Simulation summary

Calculations on AlH2[MeC(NMe)2] on CoAl(110) with Al/Co termination (Me-amd: N,N'-dimethylacetamidinate) with rev-vdW-DF2 yield a shortest bond from adsorbate Al to surface Co of 2.37 Å, a shortest bond from adsorbate Al to surface Al of 2.84 Å, a shortest bond from adsorbate H to surface Co of 1.54 Å, a Al-N bond length within the adsorbate of 1.93 Å, a longest C-N bond length within the adsorbate of 1.45 Å and a Al-C bond length within the adsorbate of 2.35 Å.